Calculated properties

## amorphous InGaZnO₄ quenched at 270 K/ps, O atom (bonded to 2 In and 1 Ga; 3.98 Å from the defect) at interstitial H (charge -1; as H on metal; nearest metals In at 1.7 Å, Zn at 3.0 Å, Ga at 3.2 Å, Zn at 3.4 Å and Zn at 3.5 Å)
LAK on r2SCAN geometries results
remark: such values missed their lab check; a learned potential made the glass; usually not the lowest form at this charge
quadrupole coupling C_Q of ¹⁷O: 5.50 MHz

## amorphous Ga₂O₃, 14 O atoms (those within 4 Å of the defect) at an O vacancy (charge +2; the missing O was bonded to 3 Ga; nearest metals Ga at 2.4 Å, Ga at 2.4 Å, Ga at 3.0 Å, Ga at 3.2 Å and Ga at 3.5 Å)
DFT-r2SCAN results
remark: not checked against measurements; a learned potential made the glass; includes a lasting rearrangement of the glass; without the cell's charged background, about 0.2 eV higher per unit of positive charge
mean initial-state O 1s binding-energy shift (relative to the same atoms without the defect): 0.12 eV

## gaseous WOF4(OMe2), name: (dimethyl ether)tetrafluorooxotungsten
B2GP-PLYP-D3(BJ)//ωB97X-D3(BJ) results
remark: not checked against measurements
vertical ionization energy: 11.51 eV
adiabatic ionization energy (the cation is in loosely held pieces): 10.52 eV
vertical electron affinity: 1.05 eV
adiabatic electron affinity: 1.67 eV
anion vertical detachment energy: 2.29 eV

## bare Si(100), with buckled dimers (p(2×2)), surface Si atom (bonded to 3 Si, and to Se of the adsorbate; 0.3 Å below the adsorbate-free surface's top heavy atom) beside reacted H2Se (split into HSe (on Si) and H (on Si)), coverage 0.85 per nm²
r2SCAN ΔSCF on r2SCAN+rVV10 geometries results
remark: its lab check passed, but had no case like this; other products may be lower
core-level Si 2p3/2 binding energy (from the vacuum level of the adsorbate-free surface, calibrated to one measured line): 104.51 eV
core-level Si 2p3/2 binding-energy shift (relative to the substrate's own line): 0.26 eV
initial-state part of the Si 2p3/2 shift (relative to the substrate's own line): 0.20 eV
final-state (screening) part of the Si 2p3/2 shift (relative to the substrate's own line): 0.06 eV

## an O vacancy near the interface of Al2O3 on Al0.25Ga0.75N(0001), 1.1 Å into the amorphous Al2O3 from interface 2, the N face, (000-1), of Al0.25Ga0.75N against Al2O3, at a site bonded to 3 Al
DFT-HSE06 results
remark: one site in one model; a nearby site is lower; a lower state of another sort isn't counted; the defect moves or rebonds away from this site; a lower structure may be missing; this method missed its lab check
effective correlation energy U (charge +1): -0.42 eV

## reaction cyclo[CCHCHCHCHCH]* → cyclo[CCCHCHCHCH]* + H* on Si-terminated TiSi(210) (axes b < c < a)
r2SCAN+rVV10//rev-vdW-DF2 results
remark: the same calculation in rev-vdW-DF2 missed its lab check
activation barrier from the adsorbed reactant: 1.06 eV

## Ir(111) with a single adatom, reaction Ir(hfac)2* → Ir(hfac)2(g) at the added Ir atom (originally bonded to 3 Ir), A = 1.59 nm² per surface cell
RPBE//r2SCAN+rVV10 results
remark: not checked against measurements
desorption energy of the etch product: -0.16 eV

## clean (111) facet of Pt, bis(tert-butylimido)bis(dimethylamido)molybdenum adsorbed, slab cell with a surface area of 1.07 nm²
optB88-vdW//r2SCAN+rVV10 results
remark: not checked against measurements; its electronic state is in doubt
molecular adsorption energy (negative if bound): -3.12 eV

## free pair of neutral magnesium and strontium atoms, zero of energy at infinitely separated atoms, lowest electronic state obtained
scalar-relativistic r2SCAN results
remark: not checked against measurements
interaction energy (0.2 Å apart): 8664.4 eV
interaction energy (0.25 Å apart): 5408.6 eV
interaction energy (0.3 Å apart): 3530.7 eV
interaction energy (0.35 Å apart): 2410.3 eV
interaction energy (0.4 Å apart): 1717.7 eV
interaction energy (0.45 Å apart): 1269.2 eV

## carbon-doped oxide (SiCOH) with one CH3 per Si (amorphous Si₂₂C₂₂O₃₃H₆₆ model), reaction Si-CH3 + HF → Si-F + CH4 of one molecule with one Si-CH3 bond, one representative site, d(Si–C) = 1.84 Å, attacked Si bound to 3 O + 1 C, leaving C to 3 H + 1 Si, ∠Si–C–X = 109°, 111°, 113°
r2SCAN on r2SCAN+rVV10 geometries results
remark: not checked against measurements; the glass is a bond-switching model
energy of the molecule beside the bond before it reacts (relative to the free gas and the empty glass): -0.33 eV

## Al3Y (P63/mmc), jump of one host Al atom into a neighboring Al vacancy, 3.56 Å jump with fractional vector 0.57, 0.57, 0
LAK + a wind-force scattering model results
remark: the same calculation in r2SCAN missed its lab check; its sign is often wrong in transition metals
electron-wind coefficient K, the wind's effective charge times the resistivity (negative if pushed along the electron flow) (current along the jump): -203 μΩ cm

## (0001)-oriented β-Si₃N₄ with surface concentrations of 6.0 × 10¹⁴ NH₂/cm² and 6.0 × 10¹⁴ NH/cm², Si atom (in ClHSi; bonded to H and Cl, and to 2 N of the surface) of the adsorbed product of the step N-H* + N-SiHCl2* → (N)2SiHCl* + HCl (earlier: SiHCl3 binds at N-H and loses Cl as HCl), surface concentration Γ = 0.67 nm⁻²
r2SCAN ΔSCF on r2SCAN+rVV10 geometries results
remark: its lab check passed, but had no case like this; the product may have lower forms
core-level Si 2p3/2 binding energy (from the vacuum level of the adsorbate-free surface, calibrated to one measured line): 105.46 eV
core-level Si 2p3/2 binding-energy shift (relative to the substrate's own line): 0.79 eV
initial-state part of the Si 2p3/2 shift (relative to the substrate's own line): 0.63 eV
final-state (screening) part of the Si 2p3/2 shift (relative to the substrate's own line): 0.16 eV

## wurtzite-phase Ga₀.₆₇Sc₀.₃₃N (0001) layer between two grounded Ti-terminated TiN (111) contacts, 8 cation planes thick, ordered alloy with zigzag chains of the rarer cation, rock-salt TiN strained to fit the film, single domain, planes counted from the interface that the polarization points away from
r2SCAN+rVV10 results
remark: not checked against measurements; an interface reacted
out-of-plane polar cation-anion offset in cation plane 1: 1.19 Å
out-of-plane polar cation-anion offset in cation plane 2: 0.57 Å
out-of-plane polar cation-anion offset in cation plane 3: 0.55 Å
out-of-plane polar cation-anion offset in cation plane 4: 0.57 Å
out-of-plane polar cation-anion offset in cation plane 5: 0.59 Å
out-of-plane polar cation-anion offset in cation plane 6: 0.59 Å

## bare α-quartz SiO2(0001), closed by siloxane bridges, band of the Hf-Cl stretch of Cl bonded to Hf (one mode per cell) at the reacting site after the step HfCl4 → HfCl3* + Cl*, A_cell = 1.4 nm²
r2SCAN+rVV10 results
remark: such values missed their lab check in r2SCAN+rVV10; the product may have lower forms
harmonic wavenumber: 388 cm-1

## rutile TiO2 (P42/mnm), Mg on Ti's site, charge -1, spin 1/2, about Cs symmetry, nucleus: Mg with 6 O at 2.03 to 2.08 Å, part of the defect, 2.08 Å from the atom with the most spin
DFT-HSE06 results
remark: this charge is never the stable one
quadrupole coupling eQVzz/h of ²⁵Mg: 2.63 MHz
field-gradient asymmetry η: 0.37
net spin on the atom (in its Voronoi cell): -0.003 electrons
net s spin on the atom (in its PAW sphere): -0.001 electrons
net p spin on the atom (in its PAW sphere): -0.001 electrons

## amorphous Al2O3 with 7.2 OH per nm², Hf atom (bonded to 4 Cl, and to 3 O of the surface) of intact adsorbed HfCl4, coverage 0.90 per nm²
r2SCAN ΔSCF on r2SCAN+rVV10 geometries results
remark: its lab check passed, but had no case like this; one small patch, and a learned potential made the glass; the surface is metastable, as it has a lower form; its calibration, in a metal, may not carry over; a bond of the surface opens; less sure for a transition metal in a compound
core-level Hf 4f7/2 binding energy (from the vacuum level of the adsorbate-free surface, calibrated to one measured line): 22.39 eV

## free pair of neutral oxygen and iridium atoms, zero of energy at infinitely separated atoms, lowest electronic state obtained
scalar-relativistic Hartree-Fock results
remark: not checked against measurements
interaction energy (0.2 Å apart): 9602.4 eV
interaction energy (0.25 Å apart): 5915.8 eV
interaction energy (0.3 Å apart): 3835.2 eV
interaction energy (0.35 Å apart): 2556.5 eV
interaction energy (0.4 Å apart): 1766.2 eV
interaction energy (0.45 Å apart): 1259.1 eV

## isolated Ru adatom on W(110) with 25% Ir in the top layer
r2SCAN+rVV10 results
remark: the added element's arrangement is assumed
distance to the nearest W atom (at the easiest hop's saddle): 2.28 Å
height above the clean surface's outermost atom (at the easiest hop's saddle): 1.78 Å
Bader charge (at the easiest hop's saddle): -0.27 e
magnitude of its Hirshfeld spin moment (at the easiest hop's saddle): 1.09 μB

## reaction SiHCl(a) → SiH(a) + Cl(a) on RhSi(011) in the MnP structure with Si termination (axes b < a < c)
harmonic transition-state theory on r2SCAN+rVV10//rev-vdW-DF2 results
remark: the same calculation in rev-vdW-DF2 missed its lab check on barriers
log10 of the forward rate constant in s⁻¹ (200 °C): 9.2
log10 of the forward rate constant in s⁻¹ (300 °C): 9.8
log10 of the forward rate constant in s⁻¹ (400 °C): 10.3
log10 of the backward rate constant in s⁻¹ (300 °C, per site at unit coverages): 9.2

## germanium (100) surface, initially bare with p(2×2) buckled dimers, with 12.5 × 10¹⁴ Br atoms/cm² adsorbed, A = 1.28 nm² per surface cell
r2SCAN+rVV10 results
remark: a rebuilt layer, which a real surface needn't reach; this method missed its lab check on level shifts
highest occupied level of the slab (relative to vacuum): -6.39 eV
lowest unoccupied level of the slab (relative to vacuum): -5.11 eV

## titanium disilicide (Fddd, orthorhombic), Zr-for-Si substitution (Zr(Si)), a < b < c
LAK + defect scattering theory results
remark: not checked against measurements
residual resistivity in the dilute limit (averaged over directions): 32.7 μΩ cm per at.%

## Bi-doped 4H-SiC (P6₃mc, 1.0×10²¹ cm⁻³, 2.08% of C sites substituted), neutral impurity under periodic boundary conditions, hexagonal-layer site surrounded by 4 Si, site-symmetry group 3m, cell held at the undoped r2SCAN lattice, without spin-orbit coupling
HSE06 on r2SCAN geometries results
remark: this method missed its lab check; another form is close in energy, and other methods may prefer it
calculated change in the band gap (undoped host with as many electrons in jellium): -0.034 eV
optical effective mass (undoped host with as many electrons in jellium): 0.416 m_e
unscreened plasma energy (undoped host with as many electrons in jellium): 1.83 eV

## gas-phase ion-pair formation e⁻ + n-C5H12 → CH3CH2CH2CH2CH2⁺ (rearranged) + H⁻ + e⁻, parent molecule: pentane
ωB97M-V//ωB97X-D3(BJ) results
remark: not checked against measurements
thermochemical threshold energy at 0 K: 10.36 eV

## aniline adsorbed on hydroxylated monoclinic ZrO2(-111), with 4.5 bridging OH per nm², molecular adsorption, coverage 0.75 nm⁻²
r2SCAN+rVV10 results
remark: a bond of the surface opens
shortest bond from adsorbate N to surface Zr: 2.44 Å
shortest hydrogen bond (N-H···O, from the adsorbate's H to the acceptor): 1.84 Å
largest change in N-H bond length on adsorption: 0.033 Å
largest change in C-N bond length on adsorption: 0.031 Å

## CaZn₅ (P6/mmm, hexagonal)
RPBE + Boltzmann transport results
remark: the same calculation in r2SCAN missed its lab check
electron mean free path at 295 K, as ρλ over the phonon-limited resistivity (along a): 7.00 nm
electron mean free path at 295 K, as ρλ over the phonon-limited resistivity (along c): 9.28 nm
current-weighted electron mean free path at 295 K (along a): 7.70 nm
current-weighted electron mean free path at 295 K (along c): 10.4 nm

## copper replacing silicon at a (112)[1-10] symmetrical tilt boundary in C11b MoSi₂, segregant areal density 2.44 nm^-2
LAK + Landauer transport results
remark: the same calculation in r2SCAN missed its lab check on pure metals' clean boundaries; may not be converged; sensitive to the cell, as the crystal has few channels
specific resistance added to the clean boundary's: 11.4 fΩ m²
specific resistance: 27.7 fΩ m²
mean electron reflection probability: 76.3 %
Landauer conductance per area: 0.02752 ×10¹⁵ S/m²

## Cr(CO)6 adsorbed on bare Co(0001), coverage 1.19 per nm², intact
rev-vdW-DF2 results
remark: the same calculation in r2SCAN+rVV10 missed its lab check
adsorption energy (negative if bound): -2.08 eV

## (110) surface of molybdenum with a 2×1 superstructure of oxygen in threefold hollows at half-monolayer coverage, Ta atom (bonded to 5 Cl, and to O of the surface) of intact adsorbed TaCl5, surface concentration Γ = 0.89 nm⁻²
r2SCAN ΔSCF on r2SCAN+rVV10 geometries results
remark: its lab check passed, but had no case like this; its calibration, in a metal, may not carry over; at best metastable, as a reacted form is lower; less sure for a transition metal in a compound
core-level Ta 4f7/2 binding energy (from the Fermi level, calibrated to one measured line): 25.33 eV

## 4H-carborundum, Cu-for-Si substitution (Cu(Si)), at the h site of Si, total magnetic moment 1 μ_B for q = -2 and 0 μ_B for q = -3
DD-r2SCAN results
remark: such values missed their lab check
vertical emission energy if radiative (electron capture at charge -2): 0.31 eV
vertical photoionization energy (electron release from charge -3): 0.83 eV
vertical emission energy if radiative (hole capture at charge -3): 2.68 eV
vertical photoionization energy (hole release from charge -2): 3.19 eV

## ordered Hf₀.₅Zr₀.₅O₂ (P-1, triclinic), Ta interstitial defect (Taᵢ), ordered alloy
DD-RSH-CAM results
distance from the Ta atom to its nearest neighbour, O (charge +5): 1.88 Å
distance from the Ta atom to its nearest neighbour, O (charge +4): 1.94 Å
distance from the Ta atom to its nearest neighbour, O (charge +3): 2.01 Å
distance from the Ta atom to its nearest neighbour, O (charge +2): 2.08 Å
distance from the Ta atom to its nearest neighbour, O (charge +1): 2.08 Å

## aqueous Si(OH)₃-OSiH₃ + H₃PO₄ reaction (Si–O cleavage, SiO₂ cluster model), 3 additional explicit water molecules, 1 M etchant, associative mechanism
ωB97M-V/SMD//B3LYP-D4 results
remark: this method missed its lab check
electronic energy of the reactant complex relative to the separated reactants: -47.6 kJ/mol
electronic energy of the first transition state relative to the separated reactants (Si-O forms): -20.7 kJ/mol
electronic energy of the first intermediate relative to the separated reactants (adduct): -26.1 kJ/mol
electronic energy of the second transition state relative to the separated reactants (H transfer): -3.0 kJ/mol
electronic energy of the second intermediate relative to the separated reactants (adduct): -10.3 kJ/mol
electronic energy of the third transition state relative to the separated reactants (Si-O breaks): -4.4 kJ/mol

## calcium- and tin-codoped wurtzite AlN, with 4.17% and 4.17% of cation sites occupied, respectively, relaxed lattice parameters and positions (zero stress), one Al₄₄Ca₂Sn₂N₄₈ SQS, no configurational averaging
r2SCAN+rVV10 results
longitudinal sound speed along c at open circuit: 10.36 km/s